Calculated properties

Cd3Zn4SSe6 [Cm], uniaxial strain ε = +0.75% along [010] | r2SCAN | volume per atom: 24.8 Å3/atom
LiYBr4 [P2/m], -1% uniaxial strain along [010] | rev-vdW-DF2 | volume per atom: 29.2 Å3/atom
Co4Cu5Ni [P2/m] | EAM (force field) | volume per atom: 11.4 Å3/atom
TaIr3Al2 [P4/mmm], P = 5 GPa | PET-MAD-S 1.6 (machine-learned potential) | volume per atom: 14.0 Å3/atom
RbCrSe2O8 [P-3] | r2SCAN | volume per atom: 15.2 Å3/atom
SrPdZnAsSb [P4/nmm] | MACE-MPA-0 (machine-learned potential) | volume per atom: 22.8 Å3/atom
CoPt3Al12 [P4/mmm], (001)-plane biaxial strain: -2.25% | EAM (force field) | volume per atom: 15.0 Å3/atom
Ti3Au3Zn3Al2Ga [P-1], P-1-ordered, unlike-pair fraction 44% | PBEsol | volume per atom: 15.4 Å3/atom